First-principles data

According to r²SCAN, from the Fermi surface, MoBe2 in I4/mmm, no. 139 has an average plasma frequency of 5.93 eV.
At the r²SCAN, from the Fermi surface level, YCu2Al3 in P6/mmm shows an average plasma frequency of 4.61 eV.
At the r²SCAN, from the Fermi surface level, VRu2Ir2 in C2/c shows an average plasma frequency of 4.36 eV.
According to r²SCAN, from the Fermi surface, MoRe7Al4 in P4mm has an average plasma frequency of 3.48 eV.
According to r²SCAN, from the Fermi surface, Mo4Si7 in P-4c2 has an average plasma frequency of 2.17 eV.
According to r²SCAN, from the Fermi surface, TaRh in P4/mmm has an average plasma frequency of 7.48 eV.
According to r²SCAN, from the Fermi surface, LuNi in Cmcm, no. 63 has an average plasma frequency of 4.70 eV.
At the r²SCAN, from the Fermi surface level, CsCl-type CoBe shows an average plasma frequency of 7.27 eV.
At the r²SCAN, from the Fermi surface level, Ca3Co4Si4 in I-43m, no. 217 shows an average plasma frequency of 2.25 eV.
According to r²SCAN, from the Fermi surface, Ta2IrAl3 in Cmcm has an average plasma frequency of 2.09 eV.
At the r²SCAN, from the Fermi surface level, Ru2AlSi in Fm-3m, no. 225 shows an average plasma frequency of 6.69 eV.
At the r²SCAN, from the Fermi surface level, Ru2GaAl in Fm-3m, no. 225 shows an average plasma frequency of 7.23 eV.
According to r²SCAN, from the Fermi surface, LaNiSi in I41md has an average plasma frequency of 2.72 eV.
At the r²SCAN, from the Fermi surface level, Zr2FeAl3 in R-3m shows an average plasma frequency of 3.55 eV.
According to r²SCAN, from the Fermi surface, CoNiAl2 in Fm-3m has an average plasma frequency of 6.22 eV.